First-principles data

Crystal; System; Method; Remark; Initial-state O 1s binding energy relative to the average for oxygen in the defect-free film [eV]; Initial-state O 1s core-level shift (CLS) from the same atom's binding energy in the pristine structure [eV]
amorphous In-Ga-Zn oxide (In:Ga:Zn = 2:1:1); "O atom (bonded to 4 In; 2.79 Å from the defect) at an O vacancy with one H 2.6 Å away (charge -1; as H on metal; the missing O was bonded to 2 In and 2 Zn; the metals nearest to the vacant site are Zn at 1.6 Å, In at 1.9 Å, In at 2.1 Å, Zn at 2.5 Å and Zn at 3.5 Å)"; r²SCAN; "not checked against measurements; a learned potential made the glass; metals trap two of the electrons, and in HSE06 such forms are almost never as stable as charge +1; without the cell's charged background, about 0.2 eV higher per unit of positive charge; with the core hole its sign may differ"; 0.04; 0.06
amorphous ternary oxide containing gallium and zinc in a mole ratio of 1 to 2; "O atom (bonded to 3 Zn; to 4 Zn without the defect; 3.01 Å from the defect) at an O vacancy (charge +2; the missing O was bonded to 1 Ga and 2 Zn; nearest metals Ga at 1.9 Å, Zn at 2.6 Å, Zn at 3.0 Å, Ga at 3.0 Å and Zn at 3.6 Å)"; r²SCAN; "not checked against measurements; a learned potential made the glass; without the cell's charged background, about 0.2 eV higher per unit of positive charge; with the core hole its sign may differ"; -1.18; -0.27